Computed values

| Crystal | Space group | System | Method | Remark | Result |
|---|---|---|---|---|---|
| tetragonal calcium tungsten sulfide CaWS4 | I41/a | - | PBEsol | - | energy of formation -0.90 eV/atom |
| Au2Zn | Cmc21 | on the lattice of Au2Al | PBEsol | - | computed band gap 0.00 eV |
| infinite-layer LaNiO2 | - | - | HSEsol | doubtful | lowest optical phonon at the zone centre (negative if imaginary) -135.5 cm⁻¹ |
| In3AlS6 | R3 | - | PBEsol | - | mean electron mass 0.10 m_e |
| monoclinic In2B2N2SbAs | Cm | - | vdW-DF-cx | - | density of states within about 0.2 eV of the Fermi level 0.103 states/eV per atom |
| rhombohedral hafnium tin oxide HfSn2O6 | R-3 | P = 2 GPa | HSE06+D3(BJ) | - | computed smallest direct gap 4.234 eV |
| orthorhombic Cd4PbS3Se2 | Imm2 | - | HSE06 | - | computed band gap 2.26 eV |
| rhombohedral Hf-Pd-Al compound Hf2PdAl3 | R-3m | using the Hf2NiAl3 cell parameters | LDA | - | density of states within about 0.2 eV of the Fermi level 0.904 states/eV per atom |
| hexagonal Sc-Rh-In compound Sc3Rh2In3 | P-62m | - | PET-OMAD-S (machine-learned potential) | - | energy of formation -0.72 eV/atom |
| cubic Ba-Pt compound Ba4Pt | Pm-3m | - | vdW-DF-C09 | without LO-TO splitting | top optical phonon 122 cm-1 |
| Sc4As3Te | Cmmm | - | LDA | - | density of states within about 0.4 eV of the Fermi level 0.295 states/eV per atom |
| cubic RhPS | P213 | - | PBEsol | - | Poisson's ratio (Hill average) 0.244; longitudinal speed of sound in a polycrystal 7.365 km/s; transverse speed of sound in a polycrystal 4.285 km/s; elastic Debye temperature 577.1 K |